PET-MAD-S 1.6 (machine-learned potential) predicts that Ag3Sb3Bi2 in Pm (at 1.5 GPa) has an atomic volume of 24.9 Å³/atom.
PET-OMat-S (machine-learned potential) predicts that ordered Sn0.25Si0.75 in P3m1 has an atomic volume of 23.9 Å³/atom.